First-principles data

compound; functional; remark; result
HfGe2 contact on Ga2AsSb(001); r²SCAN; -; interface energy -0.02 J/m²
LaSn3 contact on CdSe(0001); r2SCAN with HSE06 band edges; this method failed its lab check; "electron barrier 0.04 eV; hole barrier 1.38 eV"